Crystal, Symmetry, System, Method, Remark, Result
RbAl(OH)4, #82, -, r2SCAN+rVV10, -, volume per atom 11.8 A^3/atom
Li4Rh2PbGe, I-42d, -, DFT (PBE), -, volume per atom 14.9 A^3/atom
K2NiCl6, P63mc, -, r2SCAN+rVV10, -, ρ_calc 2.74 g/cm³; energy relative to the most stable decomposition products 21 meV/atom; cohesive energy 3.08 eV atom⁻¹
SrAu2SnSe4, #23, -, HSEsol, -, formation energy per atom -0.74 eV atom⁻¹
LuHfN2Cl, #156, -, r2SCAN+rVV10, -, volume per atom 16.3 A^3/atom
MnFeCoRh, F-43m, -, r2SCAN meta-GGA, -, formation energy per atom -0.26 eV atom⁻¹
RbCrF6, #148, -, r2SCAN meta-GGA, -, maximum magnetic moment on an individual atom 0.84 μB
La2ZnNiO5, #46, transition: Néel, "r2SCAN+U fit to orders, Monte Carlo", -, antiferromagnetic ordering temperature T_N by total-energy mapping 220 K
Ba3MnSe5, #176, -, r2SCAN+rVV10, -, calculated min. direct gap 0.50 eV
CaB2O4, C2/c, -, HSE06 hybrid DFT, -, calculated min. direct gap 7.42 eV
RbCuF2, #205, without spin polarization, r2SCAN meta-GGA, -, volume per atom 21.3 A^3/atom
LiAlS2, #33, -, r2SCAN meta-GGA, -, ρ_calc 2.05 g/cm³; energy relative to the most stable decomposition products -93 meV/atom; cohesive energy 4.24 eV atom⁻¹
NaLiMn2Cl6, #31, -, HSE06 hybrid DFT, -, calculated energy gap 5.63 eV
CuMnO2(OH)2, Cm, -, r2SCAN+rVV10, the magnetic order is undecided, magnetic moment 0.25 μB per atom
CuMn2F6, #3, element: Cu, r2SCAN+U+V, -, average Hubbard interaction ⟨U⟩ by the linear-response (LR) method at the r2SCAN level 6.41 eV; average intersite interaction V with the ligands from r2SCAN linear-response theory 1.18 eV
BaSrS4, #5, -, r2SCAN meta-GGA, -, formation energy per atom -1.64 eV atom⁻¹